DFT results

According to r2SCAN+rVV10, a surface O atom (bonded to Zn and Ga, and to Si of the adsorbate; 0.5 Å below the adsorbate-free surface's top heavy atom) beside reacted Si2Cl6 (split into Cl5Si2 (on O) and Cl (on Ga)) on a-InGaZnO$_4$ with OH coverage of 6.9 nm⁻² (adsorption density 0.86 nm⁻²) (remark: one small patch, and a learned potential made the glass; the surface is metastable, as it has a lower form; other products may be lower) has an oxygen–zinc bond length of 1.96 angstrom, an oxygen–gallium bond length of 2.03 angstrom and an O–Si bond length to the adsorbate of 1.61 angstrom.